harmonic transition-state theory on optB88-vdW//rev-vdW-DF2 predicts that the reaction Si(CH3)2(OC(CF3)(CHC(CF3)(O)))* → hfac* + Si(CH3)2* on Ru(0001) (hfac: hexafluoroacetylacetonate) (remark: the same calculation in rev-vdW-DF2 missed its lab check on barriers) has a log10 of the forward rate constant in s⁻¹ (200 °C) of 8.7, a log10 of the forward rate constant in s⁻¹ (300 °C) of 9.6, a log10 of the forward rate constant in s⁻¹ (400 °C) of 10.1 and a log10 of the backward rate constant in s⁻¹ (300 °C, per site at unit coverages) of 9.9.
harmonic transition-state theory on optB88-vdW//rev-vdW-DF2 predicts that the surface reaction CH2N_ads → CH2_ads + N_ads on single-crystal Ir(111) (remark: the same calculation in rev-vdW-DF2 missed its lab check on barriers) has a log10 of the forward rate constant in s⁻¹ (200 °C) of -2.4, a log10 of the forward rate constant in s⁻¹ (300 °C) of 0.4, a log10 of the forward rate constant in s⁻¹ (400 °C) of 2.3 and a log10 of the backward rate constant in s⁻¹ (300 °C, per site at unit coverages) of 0.7.
harmonic transition-state theory on r2SCAN+rVV10//rev-vdW-DF2 gives cyclo[CCHCH(O)CHCHCH]_ads → cyclo[CCCH(O)CHCHCH]_ads + H_ads at the rhodium (211) surface (remark: the same calculation in rev-vdW-DF2 missed its lab check on barriers; the slab's lower magnetic state isn't used) a log10 of the forward rate constant in s⁻¹ (200 °C) of 11.4, a log10 of the forward rate constant in s⁻¹ (300 °C) of 11.7, a log10 of the forward rate constant in s⁻¹ (400 °C) of 12.0 and a log10 of the backward rate constant in s⁻¹ (300 °C, per site at unit coverages) of 6.3.
harmonic transition-state theory on optB88-vdW//rev-vdW-DF2 predicts that the reaction SiI* → I* + Si* on Si-terminated C49-TiSi2(021) (axes a < c < b) (remark: the same calculation in rev-vdW-DF2 missed its lab check on barriers; the barrier may be too low, as DFT didn't follow the whole path) has a log10 of the forward rate constant in s⁻¹ (200 °C) of 7.8, a log10 of the forward rate constant in s⁻¹ (300 °C) of 8.6, a log10 of the forward rate constant in s⁻¹ (400 °C) of 9.2 and a log10 of the backward rate constant in s⁻¹ (300 °C, per site at unit coverages) of 5.5.
harmonic transition-state theory on RPBE//rev-vdW-DF2 predicts that the reaction NH3* + F* → NH2* + HF* on Mo(321) precovered with 7.2 F per nm² (1.11 nm² cell) has a log10 of the forward rate constant in s⁻¹ (200 °C, per site at unit coverages) of -1.1, a log10 of the forward rate constant in s⁻¹ (300 °C, per site at unit coverages) of 1.3 and a log10 of the forward rate constant in s⁻¹ (400 °C, per site at unit coverages) of 2.9.
harmonic transition-state theory on r2SCAN+rVV10//rev-vdW-DF2 gives the reaction Mo(N(CH3)2)2* → Mo(N(CH3)2)* + N(CH3)2* on Si-terminated tetragonal MoSi2(112) (remark: the same calculation in rev-vdW-DF2 missed its lab check on barriers; no saddle was found on the path) a log10 of the forward rate constant in s⁻¹ (200 °C) of 2.9, a log10 of the forward rate constant in s⁻¹ (300 °C) of 4.8, a log10 of the forward rate constant in s⁻¹ (400 °C) of 6.2 and a log10 of the backward rate constant in s⁻¹ (300 °C, per site at unit coverages) of 6.0.